Computed values

Q: What does r2SCAN+rVV10 give for the reaction [CH3O3S]* + Hf(NMe2)4 → NMe2* + [CH3O3S]Hf(NMe2)3* (Hf(NMe2)4 = tetrakis(dimethylamido)hafnium) at a full inhibitor layer of methanesulfonic acid (bound by MeSO3H + OH* → CH3SO3* + H2O; 4.2 per nm²) on amorphous HfO2 with 6.7 OH per nm² (1.19 nm² cell) (remark: not checked against measurements; from a constrained structure, not a true saddle; one patch of a glass that a learned potential made; the constraint may raise the top)?
A: The E<sub>TS</sub> − E(separated reactants) is 0.98 eV and the activation barrier relative to the adsorbed state is 1.91 eV.

Q: What does rev-vdW-DF2 give for CH3NH2 adsorbed on Ru(10-15)?
A: The shortest N-Ru distance (adsorbate N, surface Ru) is 2.17 Å, the internal C-H bond length of the adsorbate is 1.10 Å, the internal C-N bond length of the adsorbate is 1.48 Å and the internal N-H bond length of the adsorbate is 1.03 Å.

Task: estimate the transition-state theory on rev-vdW-DF2//r2SCAN+rVV10 result for the reaction N-H* + MoO2Cl2 → N-MoO2Cl* + HCl at a full inhibitor layer of acetylacetone (enol) (bound by Hacac + NH2* → C5H7O2* + NH3; 3.4 per nm²) on amorphous Si3N4 with 4.3 NH2 and 4.3 NH per nm² (1.16 nm² cell, gas at 10 Pa) (remark: not checked against measurements; from a constrained structure, not a true saddle; its edge-sharing tetrahedra may be unusually reactive; one patch of a glass that a learned potential made; the final products' energy is unknown; the slab has a lower form; with estimated vibrations).
Answer: log10(r<sub>net</sub> / s⁻¹) per site at 250 °C, competing reactions neglected -30.6, log10(r<sub>net</sub> / s⁻¹) per site at 400 °C, competing reactions neglected -23.9 and log10(r<sub>net</sub> / s⁻¹) per site at 550 °C, competing reactions neglected -19.5

Q: What does DD-RSH-CAM give for Si<sub>N</sub> in 2H-aluminum nitride (remark: an unsure finite-size correction; this method missed its lab check)?
A: The transition level (5+/2+) above E<sub>v</sub> is 2.07 eV and the transition level (5+/2+) below E<sub>c</sub> is 4.33 eV.

Q: What does ωB97M-V//r2SCAN+rVV10 give for bis(cyclopentadienyl)ruthenium adsorbed on a full inhibitor layer of bis(dimethylamino)dimethylsilane (bound by SiMe2(NMe2)2 + H* → SiC4H12N* + C2H7N; 2.1 per nm²), less one molecule per cell, on a-SiO<sub>2</sub> with an OH site density of 4.1 sites/nm² (A = 1.45 nm² per cell) (remark: not checked against measurements; one patch of a glass that a learned potential made; the reference layer relaxed to a lower form; the slab has a lower form)?
A: The adsorption energy of the intact molecule, negative when bound is -0.81 eV.

Task: estimate the PBE0-D3(BJ)//ωB97X-D3(BJ) result for the gas-phase dissociative electron attachment e⁻ + SiH(vinyl) → Si(vinyl) + H⁻ (remark: not checked against measurements).
Answer: 0 K thermochemical limit for the reaction 2.45 eV

Q: What does HSE06 on r2SCAN geometries give for a Zn atom (bonded to 4 O at 1.92 to 2.03 Å) (the higher in coupling of 2 such) in amorphous ternary oxide containing indium and zinc in a mole ratio of 1 to 1 (defect-free, melt-quenched sample 3) (remark: such values missed their lab check; a learned potential made the glass)?
A: The ⁶⁷Zn quadrupolar coupling constant C_Q is 20.6 MHz.

Task: estimate the HSE06//r2SCAN+rVV10 result for initially clean Si(100)-p(2×2) with buckled dimers after adsorption of 16.9 F atoms per nm² (surface area of 1.18 nm² per cell) (remark: a rebuilt layer, which a real surface needn't reach; r2SCAN+rVV10 missed its lab check on level shifts).
Answer: ΔV<sub>vac</sub> relative to the unmodified surface, referenced to the bulk-like potential in the slab interior 1.40 eV

Task: estimate the r²SCAN result for CaZn2Al2 (I4/mmm) (r2SCAN structure).
Answer: average carrier speed at the Fermi level 9.70 ×10⁵ m/s

Q: What does HISS + one-dimensional multiphonon theory with HSE06 coupling give for Au<sub>Ga</sub> in IGZO (#10) (cation-ordered structure, total magnetic moment 0 μB for q = 0 and 1 μB for q = -1) (remark: such values missed their lab check badly, and real capture can be far faster)?
A: The electron capture cross section by direct multiphonon emission at 300 K for the defect in charge state 0 is 1.2e-15 cm².

Q: What does transition-state theory on r2SCAN+rVV10 (no better than guessing on published processes) give for the initial uptake of tricarbonyl(trimethylenemethane)ruthenium after the inhibitor benzotriazole (100 Pa; a full layer wherever it stays) on pristine TiN(100) compared to amorphous Si<sub>3</sub>N<sub>4</sub> bearing NH<sub>2</sub> (4.3 nm⁻²) and NH (4.3 nm⁻²) (precursor pressure of 10 Pa) (remark: this method missed its lab check on sticking probabilities; first steps on ideal surfaces, not a film's selectivity; one patch of a glass that a learned potential made; the limits are for a further step that takes 1 s or no time; the slab has a lower form; this approach missed its lab check on selectivity; uptake on Si3N4 may be too low; uptake on TiN(100) is rough)?
A: The lower limit of log10 of the uptake rate on TiN(100) over that on Si<sub>3</sub>N<sub>4</sub> at 150 °C is -40.5, the lower limit of log10 of the uptake rate on TiN(100) over that on Si<sub>3</sub>N<sub>4</sub> at 250 °C is -33.1, the lower limit of log10 of the uptake rate on TiN(100) over that on Si<sub>3</sub>N<sub>4</sub> at 350 °C is -28.1, the upper bound on log10(r_TiN(100)/r_Si<sub>3</sub>N<sub>4</sub>) at 150 °C is -34.9, the upper bound on log10(r_TiN(100)/r_Si<sub>3</sub>N<sub>4</sub>) at 250 °C is -26.7 and the upper bound on log10(r_TiN(100)/r_Si<sub>3</sub>N<sub>4</sub>) at 350 °C is -22.8.

Task: estimate the PBEsol on r2SCAN geometries result for slip by 1/2[1-10] on the (111) plane in cadmium telluride (#216) (shuffle-set slip, 10×10²⁰ conduction electrons per cubic centimeter) (remark: not checked against measurements).
Answer: unstable SFE with out-of-plane relaxation only 328 mJ/m²

Task: estimate the r²SCAN result for an O atom (bonded to 2 Ga and 1 Zn; 2.89 Å from the defect) at interstitial H (charge +1; as a hydroxyl; nearest metals Zn at 2.2 Å, Ga at 2.5 Å, Ga at 2.8 Å, Zn at 2.8 Å and In at 3.0 Å) in a-In–Ga–Zn–O with cation ratio In:Ga:Zn = 3:1:2 (remark: such values missed their lab check; a learned potential made the glass).
Answer: C_Q (e²qQ/h) of ¹⁷O 5.69 MHz and asymmetry parameter of the nuclear quadrupole interaction 0.31

Task: estimate the PBEsol on r2SCAN geometries result for one excess K atom in hydrogenated a-SiN at 20 at.% H (net charge +1, Fermi energy at midgap, cell average over ground-state sites) (remark: not checked against measurements; the glass is a bond-switching model; the guest binds to a flaw of the glass in some cells).
Answer: solution energy relative to bulk K -1.17 eV and solution energy with a gas-phase K atom as reference -2.09 eV

Task: estimate the transition-state theory on r2SCAN+rVV10 result for the reaction MoO2Cl2 → MoO2Cl* + Cl* on w-CoO(0001) with a bridging OH density of 5.7 × 10¹⁴ cm⁻² (Co native oxide model) (1.40 nm² supercell, gas pressure 10 Pa) (remark: this method missed its lab check on sticking probabilities; includes a rearrangement of the surface; other bonds change too).
Answer: Arrhenius activation energy at 250 °C, relative to the adsorbed state 0.61 eV, log10 of the frequency factor for reaction of the adsorbed molecule in s⁻¹ at 250 °C 12.9, log10[k(250 °C)/s⁻¹] for the adsorbed precursor state reacting 7.0 and log10 of the forward turnover frequency in s⁻¹ at 250 °C, neglecting the reverse reaction 4.2

Task: estimate the r2SCAN+rVV10 result for P21/c ZrO<sub>2</sub> with 3.12% of the cations replaced by Mg, charge-balanced by O vacancies at 1.56% site concentration (0% biaxial strain relative to the polar phase's (001) plane, lowest-energy orientation for this phase, one Zr<sub>31</sub>MgO<sub>63</sub> SQS cell).
Answer: density ρ 5.760 g cm⁻³ and ω<sub>eff</sub> of the polar phonons 351 1/cm

Task: estimate the r2SCAN+rVV10 result for acetic acid adsorbed on a-TiO<sub>2</sub> with an OH site density of 4.1 sites/nm² (A = 1.46 nm² per cell) (remark: not checked against measurements; one patch of a glass that a learned potential made).
Answer: adsorption energy of the intact molecule, negative when bound -1.35 eV

Task: estimate the r²SCAN result for Zr2Sb (I4/mmm).
Answer: a-axis lattice constant 4.133 Å and length of lattice vector c 15.940 Å

Q: What does rev-vdW-DF2 give for the vaporization of solid Ta<sub>2</sub>Br<sub>10</sub> to Ta<sub>2</sub>Br<sub>10</sub>(g) (crystal of discrete molecules packed in C2/m, 3 f.u. in the primitive cell) (remark: this method missed its lab check on differences between like compounds)?
A: The vibrational zero-point energy of the vapour relative to the solid is -1.8 kJ mol⁻¹.

Q: What does r2SCAN on HSE06 geometries give for Fe<sub>Si</sub> in disilicon dinitride oxide (#36) (charge 0, spin 2, about C1 symmetry, nucleus: O with 1 Si at 1.62 Å and 1 Fe at 1.77 Å, 1.77 Å from the atom with the most spin) (remark: in a test radical the isotropic part was over 25% off the all-electron value)?
A: The ¹⁷O isotropic hyperfine coupling constant is -12.8 MHz and the ¹⁷O dipolar hyperfine coupling T (A∥ = a<sub>iso</sub> + 2T) is 3.61 MHz.

Q: What does LDA give for a 5-layer stack of WS2 in AbA CaC AbA CaC AcA stacking (sites lettered from the bottom, anions in capitals) (remark: not checked against measurements)?
A: The absolute VBM position (referenced to the vacuum above) is -5.240 eV and the conduction band minimum relative to the top vacuum level is -4.294 eV.

Task: estimate the PBEsol result for Cu self-diffusion along the Σ7 (111) twist grain boundary in fcc Cu (remark: the same calculation in r2SCAN missed its lab check).
Answer: diffusion activation energy along [3-2-1], including any defect formation 1.51 eV, diffusion activation energy along [14-5], including any defect formation 1.51 eV and minimum activation energy over directions, referenced to bulk diffusion -0.56 eV

Q: What does r2SCAN+rVV10 give for polar orthorhombic (Pca21) Hf0.5Zr0.5O2 with Al on 12.5% of the cation sites and F on 6.25% of the anion sites (stress-free, one quasi-random Hf14Zr14Al4O60F4 cell, uniform polarization reversal through the tetragonal structure) (remark: not checked against measurements; a more distorted form of the stress-free polar phase is lower; the tetragonal structure is distorted)?
A: The ferroelectric switching barrier is 52.3 meV per formula unit, the energy difference between the reversed and initial states at fixed dopant positions is 35.7 meV per formula unit and the ½ΔP on switching, c-axis component is 36.4 μC/cm².

Task: estimate the scalar-relativistic Hartree-Fock result for an isolated pair of neutral Fe and Cu atoms (lowest electronic state found, relative to the separate atoms) (remark: not checked against measurements).
Answer: interatomic potential energy U(r) at r = 1.2 Å 35.34 eV, interatomic potential energy U(r) at r = 1.3 Å 22.87 eV, interatomic potential energy U(r) at r = 1.4 Å 15.16 eV, interatomic potential energy U(r) at r = 1.5 Å 10.23 eV, interatomic potential energy U(r) at r = 1.6 Å 6.975 eV and interatomic potential energy U(r) at r = 1.8 Å 3.230 eV